- tetragonal barium nickel phosphide BaNi₂P₂(101) (I4/mmm), 3.8 Å film: MACE-MPA-0 (machine-learned potential) surface energy per unit area 0.79 J/m2
- rhombohedral AuCd intermetallic (R3̄m), (112̄0) face, 9.0 Å film: optB88-vdW (remark: doubtful: it includes the strain energy of another functional's geometry) surface energy per unit area 0.80 J/m2